DFT results

Ag$_2$Cl$_8$KNp (P-1)
functional: r2SCAN+rVV10 shifted to the HSE06 gap
refractive index at 589 nm (nearly perpendicular to the ac plane): 1.51
refractive index at 589 nm (nearly perpendicular to the bc plane): 1.99
refractive index at 589 nm (at 9° from c): 2.31

GeInMg$_2$ (P2$_1$/m)
functional: r²SCAN
interband ε2 (0.5 eV): 28
interband ε2 (0.75 eV): 28
interband ε2 (1 eV): 34
interband ε2 (1.25 eV): 37
interband ε2 (1.5 eV): 34
interband ε2 (2 eV): 38

ZnSn4Sb5 (R3m)
functional: r2SCAN+rVV10
wavelength (dip in reflectance): 610 nm
reflectance (dip in reflectance): 35 %

Ba$_4$S$_{10}$U$_3$ (I4/mmm)
functional: r2SCAN+rVV10
mean Bader charge (Ba): 1.57 e
mean Bader charge (U): 2.06 e
mean Bader charge (S): -1.25 e